A C atom (bonded to 3 H and Si; C-Si 1.87 Å) of intact adsorbed SiMe3(NMe2) on clean Si(111) 2×2, adatom/rest-atom reconstructed (coverage 0.65 × 10¹⁴ cm⁻²) was studied in r2SCAN ΔSCF on r2SCAN+rVV10 geometries (remark: not checked against measurements; the real surface's full reconstruction is left out), where its core-level C 1s binding-energy shift (relative to C bonded to 3 H and Si in gaseous SiMe3(NMe2), 1.88 Å from its heavy neighbour) equals 0.96 eV, its initial-state part of the C 1s shift (relative to C bonded to 3 H and Si in gaseous SiMe3(NMe2), 1.88 Å from its heavy neighbour) equals 2.07 eV and its final-state (screening) part of the C 1s shift (relative to C bonded to 3 H and Si in gaseous SiMe3(NMe2), 1.88 Å from its heavy neighbour) equals -1.11 eV. The reaction Zn(CH3)2(g) → ZnCH3* + CH3* (dissociative adsorption; ZnCH3 goes to the P atom and CH3 to the Ga atom) at two bonded surface atoms (bare Ga and bare P) on clean (110)-oriented GaP surface (1.25 nm² surface cell) was studied in r2SCAN+rVV10 (remark: not checked against measurements), where its reaction energy referenced to the separated reactants, for the most favourable site found equals -1.57 eV. A Ga atom (bonded to 5 O at 1.82 to 2.03 Å) in amorphous Ga-Zn oxide (Ga:Zn = 2:1) (defect-free, quenched sample 3) was studied in LAK on r2SCAN geometries (remark: such values missed their lab check; a learned potential made the glass), where its gallium-71 quadrupolar coupling C_Q equals -12.5 MHz. oxygen vacancy (V_O) in the vicinity of the SiO2/Ge(001) interface (2.8 Å into the amorphous SiO2 from interface 2, at a site bonded to 2 Si, Fermi level at the VBM of Ge, against O2 molecules) was studied in r²SCAN (remark: one site in one model; not checked against measurements), where its defect formation energy E_f for q = +1 equals 7.53 eV and its defect formation energy E_f for q = 0 equals 5.60 eV. Si–Sn bond oxidation in SiH3-SnH3 (SiGeSn cluster model) by aqueous H2O2 (explicit solvation by 3 further H2O, 1 mol/L etchant, a pathway other than the lowest identified, oxidation proceeding in one step) was studied in r2SCAN-D4/SMD//B3LYP-D4 (remark: this method missed its lab check), where its Gibbs free energy barrier at 25 °C (largest rise from the reactants or any preceding minimum) equals 110.4 kJ/mol. The etch step Cl(g) → Cl (on its neighbour Si), with none of the surface's bonds parted (the first reaction of Cl• near the Si-Si back bond of (*GeCl)(*Si)2SiCl) on Si0.5Ge0.5(100)-(2×1), with one Cl on each dimer atom (near the site: one Si atom starts bonded to Si at 2.35, Ge at 2.38, Ge at 2.40, Ge at 2.40 Å, 1.22 nm² cell) was studied in HSE06-D3(BJ)//r2SCAN+rVV10 (remark: not checked against measurements; its electronic state is in doubt; one random arrangement of the alloy; without the halogen atom's spin-orbit coupling), where its energy of reaction, separated reactants to product equals -1.59 eV. Within transition-state theory on r2SCAN+rVV10, the reaction B-N + HBr → B-Br + H-N of one molecule with one B-N bond in threefold-coordinated (sp²) amorphous BN (bond selected as typical, B–N distance 1.44 Å, first shell of 3 N for the attacked B and 3 B for the leaving N, B–N–B angles involving the bond 110°, 119°) (remark: not checked against measurements; the glass is a bond-switching model; the highest of 3 saddles; no tunnelling or back reaction) is found to have a base-10 logarithm of the ZPE-inclusive rate prefactor in s⁻¹ at 900 °C of 12.4. The etch step (*Ge)GeF3 + H2O(g) → *GeH + GeF3(OH)(g) (H2O breaking the last Ge-Ge back bond; once the site has reacted with 2 F2) on (2×1) Ge(100) with one fluorine atom chemisorbed on each atom of the surface dimers (1.28 nm² supercell) was studied in r2SCAN+rVV10 (remark: its k-points omit Γ, so the gap may be too wide; other bonds change too; the saddle covers only a later part of the step), where its computed band gap of the thin slab at the transition state, including surface states equals 1.43 eV. Within HSE06 on r2SCAN geometries, an O atom (bonded to 3 Ga; 2.77 Å from the defect) at interstitial H (charge -1; as H on metal; nearest metals Ga at 1.6 Å, Zn at 1.9 Å, Ga at 3.0 Å, Ga at 3.2 Å and Ga at 3.2 Å) in amorphous GaZnO_x (Ga/Zn = 5/1) (remark: such values missed their lab check; a learned potential made the glass; usually not the lowest form at this charge) is found to have a C_Q(¹⁷O) of 4.62 MHz. Within r2SCAN+rVV10, Pca2₁ ZrO2 with 3.12% Zn on cation sites, compensated by vacancies on 1.56% of O sites (Zr31ZnO63 SQS supercell, one configuration, matched to the polar phase's (001) plane at 0% biaxial strain, own lowest-energy orientation) (remark: not checked against measurements) is found to have a relative energy (polar Pca2_1 film = 0) of 0.0 meV per formula unit. A Tc substitutional on Zr in monoclinic ZrO2 (charge 0, spin 3/2, about C1 symmetry, nucleus: Zr with 7 O at 2.05 to 2.26 Å, 3.19 Å from the atom with the most spin) was studied in DD-PBE0 on HSE06 geometries (remark: not checked against measurements), where its quadrupole interaction constant eQV_zz/h for zirconium-91 equals -20.0 MHz. Within DD-PBE0 on HSE06 geometries, a substitutional Ni atom in cubic C (Fd-3m) (charge +1, spin 1/2, about C2v symmetry, nucleus: C with 4 C at 1.51 to 1.55 Å, 2.62 Å from the atom with the most spin, mean of 4 alike) is found to have a ¹³C Fermi contact term a of 5.45 MHz, an axial component b of the carbon-13 hyperfine tensor (A∥ = a + 2b) of 1.33 MHz and a Voronoi atomic spin population ρ of 0.009 electrons. Within HSE, a F substitutional on O paired with a La substitutional on Hf in ordered Hf0.5Zr0.5O2 (Pc) (polar orthorhombic phase, Hf and Zr in alternate (001) planes, charge -1, spin 1/2, on the O site with 1 Hf and 2 Zr at a mean 2.11 Å, about C1 symmetry, nucleus: Hf with 7 O at 2.05 to 2.23 Å, 3.38 Å from the atom with the most spin) is found to have a Voronoi atomic spin population ρ of 0.016 electrons, a N_s↑ − N_s↓ in the atom's PAW sphere of 0.001 electrons and a N_d↑ − N_d↓ in the atom's PAW sphere of 0.015 electrons. the aqueous cleavage of the Si-C bond of SiF3-CH2F (a cluster model of a low-k film, as made or after a plasma) by acid hydrolysis with H3O⁺ (3 further explicit waters, etchant at 1 mol/L, associative path) was studied in PBE0-D3(BJ)/SMD//B3LYP-D4 (remark: this method missed its lab check; probably too high, as the hydronium must stay beside the bond), where its Gibbs free energy barrier at 25 °C (largest rise from the reactants or any preceding minimum) equals 164.2 kJ/mol and its log10 k (Eyring, per bond, k in s⁻¹, 25 °C, 1 M etchant) equals -16.0. An O atom (bonded to 3 In; 2.74 Å from the defect) at interstitial H (charge -1; as H on metal; nearest metals In at 1.8 Å, In at 2.1 Å, In at 2.8 Å, In at 3.1 Å and In at 3.2 Å) in amorphous In-Zn oxide (In:Zn = 5:1) was studied in r²SCAN (remark: such values missed their lab check; a learned potential made the glass; usually not the lowest form at this charge), where its C_Q(¹⁷O) equals 5.88 MHz and its electric-field-gradient (EFG) asymmetry η equals 0.63. Within rev-vdW-DF2//r2SCAN+rVV10, the reaction TaCl5 → TaCl4* + Cl* (dissociative adsorption) on bare monoclinic HfO2(-111) (1.31 nm² cell) (remark: r2SCAN+rVV10 missed its lab check on barriers) is found to have a barrier height ΔE‡ referenced to the adsorbed reactant state of 0.49 eV, a transition state energy E_TS referenced to the non-interacting reactants of -2.56 eV and a reverse barrier of 0.58 eV. An ordered monolayer of the sulfonic acid C8H18O3S (R-SO3H → RSO3* + H*, R = octyl, H* on a surface anion) on pristine (10-10) face of GaN was studied in r2SCAN+rVV10 on rev-vdW-DF2 geometries (remark: this kind of calculation missed its lab check), where its packing density with the lowest energy per molecule among 2.43, 3.04 and 4.06 equals 3.04 molecules/nm². A C substitutional on O in bixbyite In2O3 (charge +3, spin 1/2, about C1 symmetry, nucleus: In with 5 O at 2.09 to 2.18 Å, 4.19 Å from the atom with the most spin) was studied in PBEsol on HSE06 geometries (remark: this charge is never the stable one), where its quadrupolar coupling constant C_Q of ¹¹⁵In equals 310 MHz and its Voronoi atomic spin population ρ equals 0.015 electrons. A F substitutional on O paired with a Sr substitutional on La in hexagonal La2O3 (P-3m1) (minimum-energy configuration at every charge state) was studied in HSE (remark: the pair may not be bound; not checked against measurements), where its change in defect formation energy at -1.5% volumetric strain under hydrostatic deformation, charge state -2, Fermi level at the VBM equals 73 meV, its change in defect formation energy at +1.5% volumetric strain under hydrostatic deformation, charge state -2, Fermi level at the VBM equals -85 meV, its formation energy at -2% (001) biaxial strain relative to the unstrained crystal, charge state -2, Fermi level at the valence band maximum equals 149 meV, its formation energy at +2% (001) biaxial strain relative to the unstrained crystal, charge state -2, Fermi level at the valence band maximum equals -427 meV, its strain-induced shift in formation energy for the lowest-energy defect orientation, uniaxial stress along [100], -1% strain, q = -2, E_F = E_VBM equals -47 meV and its strain-induced shift in formation energy for the lowest-energy defect orientation, uniaxial stress along [100], +1% strain, q = -2, E_F = E_VBM equals -56 meV. Within r²SCAN, diffusion of interstitial F in hexagonal VSi2 (P6222) (highest-lying saddle-point configuration for fluorine migration in the [001] direction, with 2 Si and 1 V beside the migrating atom) is found to have a minimum F-Si distance of 1.80 Å, a minimum F-V distance of 1.91 Å, a d(F–nearest ideal Si site) of 1.40 Å and a F hop length of 2.00 Å. An N vacancy (charge -1; 1.6 Å into the amorphous Si4O5N2 from the interface; nearest its centre are Si at 1.0 Å, Si at 1.5 Å and Si at 2.1 Å) in a stack of Si(001)–Si4O5N2 interface was studied in PBEsol on HSE06 geometries (remark: atoms' shifts narrowly missed their lab check; one small model of the interface), where its initial-state contribution to the defect-induced N 1s binding-energy shift of an atom 2.9 Å from the defect's center equals -0.78 eV, its initial-state ΔBE(O 1s) due to the defect (single atom, lower ΔBE of 2 site types 2.9 Å from defect center) equals -0.48 eV, its change in O 1s binding energy on introducing the defect (initial-state model, single atom, higher in value of 2 kinds of site 2.9 Å from the defect centre) equals -0.27 eV, its initial-state ΔBE(Si 2p) due to the defect (single atom, lower ΔBE of 2 site types 3.0 Å from defect center) equals -0.61 eV, its change in Si 2p binding energy on introducing the defect (initial-state model, single atom, higher in value of 2 kinds of site 3.0 Å from the defect centre) equals -0.14 eV and its initial-state contribution to the defect-induced Si 2p binding-energy shift of an atom 3.1 Å from the defect's center equals -0.36 eV. Within r2SCAN+rVV10, one Si atom on free-standing graphene with a six-atom hole (one ring) whose 6 rim atoms are replaced by O (at the transition state for passing through) (remark: bonds of the sheet break open; within the noise) is found to have a 3rd highest harmonic wavenumber of the guest with the sheet frozen of 88 cm-1. Within optB88-vdW on rev-vdW-DF2 geometries, an ordered monolayer of the phosphonic acid C11H23O3P (R-PO(OH)2 → RPO3H* + ½ H2, R = undec-10-enyl) on bare Ni(111) (3.85 molecules per nm², 1 per cell) (remark: this kind of calculation missed its lab check; such changes were mostly too negative; noisy by about 0.05 eV) is found to have a work function change upon coating of -0.83 eV. An O atom (bonded to 1 In, 1 Ga and 1 Zn at 1.84 to 2.00 Å) in amorphous phase of In-Ga-Zn-O with 1:4:1 cation stoichiometry (no defects, quench #6) was studied in r2SCAN with semicore states (remark: such values missed their lab check; a learned potential made the glass), where its C_Q(¹⁷O) equals 5.36 MHz. Within LDA on PBEsol geometries, randomly placed Mn atoms on Mo sites in cubic Mo (Im-3m) (12.0 defects per 100 lattice sites, initialized ferromagnetically) (remark: from only two cells) is found to have a mean absolute local magnetic moment of 0.18 μB and a maximum absolute atomic magnetic moment of 1.88 μB. aqueous-phase silicon–nitrogen bond hydrolysis assisted by NH3 in silicon nitride modeled as the Si(NH2)(OH)2-NH2 cluster (associative pathway, 3 additional explicit waters, etchant concentration 1 mol/L) was studied in ωB97M-V/SMD//B3LYP-D4 (remark: this method missed its lab check; in ωB97M-V/SMD it lies below a neighboring minimum, so is no barrier from that side), where its free energy of the hydrogen-transfer transition state TS2 with respect to the isolated reactants at 25 °C equals 15.8 kJ/mol. Within ωB97M-V//ωB97X-D3(BJ), the gas-phase oxygen atom transfer reaction Ru(CO)3 + N2O → RuO(CO)3 + N2 (remark: spin-contaminated) is found to have a ratio of the Eckart tunneling-corrected to the uncorrected rate constant for the highest TS at 100 °C of 1, a ratio of the Eckart tunneling-corrected to the uncorrected rate constant for the highest TS at 200 °C of 1, a ratio of the Eckart tunneling-corrected to the uncorrected rate constant for the highest TS at 300 °C of 1 and a ratio of the Eckart tunneling-corrected to the uncorrected rate constant for the highest TS at 400 °C of 1. Within CCSD(T)//ωB97X-D3(BJ), the abstraction reaction B(CH3)3 + O → B(CH2)(CH3)2 + OH in the gas phase is found to have an enthalpy change of the reaction at 298 K of -24.6 kJ/mol. Within LAK ΔSCF on r2SCAN geometries, a Ga atom (with a share of the trapped electrons; neighbours O at 1.83, 1.92 and 1.94 Å; nearest metal Zn at 2.35 Å; 3.32 Å from the defect) at interstitial H (charge -1; as a hydroxyl; nearest metals Zn at 2.5 Å, Ga at 2.6 Å, Ga at 2.6 Å, Zn at 2.7 Å and Zn at 2.9 Å) in amorphous GaZnO_x (Ga/Zn = 1/1) (remark: not checked against measurements; a learned potential made the glass; metals trap two of the electrons; without the cell's charged background, about 0.2 eV higher per unit of positive charge) is found to have a XPS chemical shift ΔE_b of the Ga 2p level relative to its mean in the defect-free film of -0.91 eV. the second transition state in the aqueous cleavage of the Si-H bond of Si(SiH3)F2-H (a cluster model of silicon) by NH2O⁻ (3 further explicit waters, etchant at 1 mol/L, associative path; at this point: Si-O forms and H transfer) was studied in B3LYP-D4/C-PCM, where its length of the Si–H bond to the leaving group equals 1.505 Å, its magnitude of the imaginary frequency ν‡ equals 732 cm-1, its forming Si–O bond distance equals 1.988 Å and its angle θ between the incipient bond and the bond to the leaving group (LG) equals 87 deg. a silicon vacancy near the interface of HfO2/SiO2 on the (001) surface of Si (on the Si side, 3.0 Å from interface 1 (SiO2 on the top (001) face of Si), site with 4 Si nearest neighbors) was studied in HISS (remark: one site in one model; a nearby site is lower; a lower state of another sort isn't counted; the same calculation in HSE06 missed its lab check), where its E(0/-1) − E_V, with E_V of Si equals 0.74 eV. The reaction O-Sb(OEt)2* + Te(SiMe3)2 → O-Sb(OEt)(Te(SiMe3))* + SiMe3(OEt) (ligand swap with a co-reactant; following O-H* + Sb(OEt)3 → O-Sb(OEt)2* + EtOH; the grafted Sb is bonded to one O of the surface) on hydroxylated (101) surface of α-cristobalite SiO2, 4.9 OH nm⁻², all single silanols (surface cell area 1.63 nm²) was studied in r2SCAN+rVV10 (remark: not checked against measurements; includes a rearrangement after desorption), where its ΔE_des of the gaseous product equals -0.14 eV.